Calculated properties

When La₆Ni₆As₁₇ [I-43m] is calculated with DFT (PBE), the max. atomic spin moment ms is 0.000 μB. Experimentally, BN (P63mc) has a Knoop hardness of 34 GPa (wurtzite (w-BN)), a longitudinal speed of sound of 16000 m/s (wurtzite, orientational average, inelastic X-ray scattering) and a transverse speed of sound of 11450 m/s (wurtzite, orientational average, inelastic X-ray scattering). Experimentally, BN (cubic, F-43m) has a Poisson's ratio of 0.15. We ran DFT (LDA) on w-BN [P63mc] and found that its elastic stiffness c33 is 1092 GPa, its elastic stiffness c44 is 343.6 GPa, its Poisson's ratio νH in the Hill approximation is 0.125, its Vickers hardness (empirical model) is 60.78 GPa, its vL (polycrystal) is 16.23 km s⁻¹ and its transverse wave speed cT in a polycrystalline solid is 10.63 km s⁻¹. When Nb₂Si₃C₃Sn₂ [R3m] is calculated with DFT (r2SCAN), the formation energy from the elements is 0.36 eV per atom. We ran DFT (PBEsol) on LiPb₂ReO₆ [Fm-3m] and found that its formation energy from the elements is -1.55 eV per atom.